DFT (r2SCAN) gives the (001) surface of ordered Ba0.5Sr0.5TiO3 (P4/mmm) a specific surface energy of 1.11 J m-2. DFT (r2SCAN) predicts that the (20-21) surface of Zr2(CN2)N2 (P63/mmc) (remark: may be polar) has a specific surface energy of 1.31 J m-2. r²SCAN+rVV10 predicts that the (111) surface of CsMoO3F (P-421m) has a specific surface energy of 0.52 J m-2. DFT (r2SCAN) gives the (101) surface of MnCoB (Fmmm) a specific surface energy of 2.46 J m-2. DFT (r2SCAN) predicts that the (100) surface of Co3NiAlSi3 (P1) (spin-unpolarized) has a specific surface energy of 2.08 J m-2. DFT (r2SCAN) predicts that the (0001) surface of WRe3C2 (P-6m2) has a specific surface energy of 3.66 J m-2. r²SCAN+rVV10 gives the (100) surface of Zn2BeIn4Te9 (C2) a specific surface energy of 0.49 J m-2. DFT (PBEsol) predicts that the (10-11) surface of Zr2Nb3Fe7 (P-3m1) has a specific surface energy of 2.79 J m-2. DFT (r2SCAN) predicts that the (12-35) surface of Mn2Fe2Co (R3m) has a specific surface energy of 2.24 J m-2. DFT (r2SCAN) predicts that the (310) surface of CaFe2Ge2 (C2/m) has a specific surface energy of 1.04 J m-2. DFT (r2SCAN) gives the (010) surface of Zn2GaMoN4 (Pmn21) a specific surface energy of 0.98 J m-2. DFT (r2SCAN) gives the (100) surface of CdO (cadmium monoxide) (Fm-3m) a specific surface energy of 0.77 J m-2. Experimentally, CdO (Fm-3m) has a mean surface energy of 0.5 J/m² (rough surface enthalpy from heat of dissolution of powder, heat of solution calorimetry). DFT (r2SCAN) predicts that the (100) surface of Fe2GeO5 (P42/mbc) has a specific surface energy of 1.34 J m-2. DFT (r2SCAN) predicts that the (110) surface of Nb3Pd (Pm-3n) has a specific surface energy of 2.59 J m-2. DFT (r2SCAN) predicts that the (10-14) surface of CsRbK4P2 (R-3m) has a specific surface energy of 0.27 J m-2. DFT (r2SCAN) gives the (001) surface of Cs2AuBi (Cmme) a specific surface energy of 0.11 J m-2. DFT (r2SCAN) predicts that the (110) surface of KTcO(AsO4) (C2/c) has a specific surface energy of 0.39 J m-2. r²SCAN+rVV10 gives the (001) surface of Tl4In2TeSe4 (Cmc21) (remark: may be polar) a specific surface energy of 0.43 J m-2. DFT (r2SCAN) gives the (102) surface of Th2Se3 (dithorium triselenide) (P-4m2) a specific surface energy of 0.63 J m-2. r²SCAN+U gives the (11-22) surface of Be4VO5 (P3m1) a specific surface energy of 1.45 J m-2. DFT (r2SCAN) predicts that the (130) surface of α-niobium(IV) oxide has a specific surface energy of 1.25 J m-2. DFT (r2SCAN) gives the (114) surface of ZrNb3Fe8 (I-42d) a specific surface energy of 2.64 J m-2. DFT (r2SCAN) predicts that the (001) surface of B2N2Se (P21) has a specific surface energy of 0.03 J m-2. DFT (r2SCAN) predicts that the (10-13) surface of Cr2Mn3H5 (P-3m1) has a specific surface energy of 1.53 J m-2. r²SCAN+rVV10 predicts that the (01-18) surface of GeSbTe3 (R3m) has a specific surface energy of 0.34 J m-2. DFT (r2SCAN) predicts that the (102) surface of CoPd5Ge3 (Amm2) has a specific surface energy of 1.24 J m-2. r²SCAN+rVV10 gives the (001) surface of AgHg2InTe4 (P-42m) a specific surface energy of 0.22 J m-2. DFT (r2SCAN) predicts that the (21-32) surface of LaCoNiIr3 (P-6m2) has a specific surface energy of 2.13 J m-2. r²SCAN+rVV10 predicts that the (01-18) surface of V3Tc3MnRu (R3m) has a specific surface energy of 3.30 J m-2. r²SCAN+rVV10 predicts that the (10-14) surface of TlAg2IO6 (R-3) has a specific surface energy of 0.94 J m-2. DFT (r2SCAN) gives the (110) surface of K12Ga5Ge7H41 (Pm) a specific surface energy of 0.17 J m-2. DFT (r2SCAN) predicts that the (10-11) surface of Pd6S (P-31c) has a specific surface energy of 1.36 J m-2.